compound; space group; case; theory; result
rhombohedral La₂Au₄AgAl; R-3m; lattice parameters set to La₂Au₄AgPb values; optB86b-vdW; DOS within ~0.2 eV of EF 0.573 states/eV per atom
trigonal Mg₂GeCo₃O₆; P3m1; -; DFT (PBE); formation energy per atom -1.27 eV per atom